DFT results

| Compound | Symmetry | System | Method | Remark | Result |
|---|---|---|---|---|---|
| tetragonal calcium manganese iridium germanide CaMnIrGe2 | I-4m2, no. 119 | - | PBEsol | - | formation enthalpy -0.5 eV/atom |
| rhombohedral magnesium tin oxide Mg7SnO8 | R-3m, no. 166 | - | HSE06 | - | calculated direct gap E_g,dir 1.290 eV; m_h* (harmonic average over directions) 0.952 m0 |
| triclinic C3H5N9 | P-1, no. 2 | under 4.5 GPa pressure | HSE06+BSE | - | binding energy E_b of the lowest-energy direct exciton 0.822 eV; refractive index at 589 nm including excitonic effects 1.898 |
| tetragonal copper bismuth scandium selenide Cu2BiScSe4 | I-42m, no. 121 | - | PBE0 | - | calculated bandgap energy 2.2 eV |
| cubic indium gallium nitride In6Ga2N | Fm-3m, no. 225 | lattice fixed to that of Sc6Ga2N | WC | doubtful | near-Fermi-level density of states (DOS, window half-width ≈ 0.2 eV) 0.293 states/eV per atom |
| trigonal HfZr2Mn3 intermetallic | P-3m1, no. 164 | spin-polarized, FM | r²SCAN | doubtful: the average over energy may be far from the value at the Fermi level itself, and can even change the other way | near-Fermi-level density of states (DOS, window half-width ≈ 0.4 eV) 1.332 states/eV per atom |
| rhombohedral Ga2In5AsSb6 | R3m, no. 160 | - | PET-OMat-S (machine-learned potential) | - | bulk modulus K 38 GPa |
| PtAl4Ga | P4/mmm | on the lattice of PtAl4Si | LDA | - | near-Fermi-level density of states (DOS, window half-width ≈ 0.2 eV) 0.276 states/eV per atom |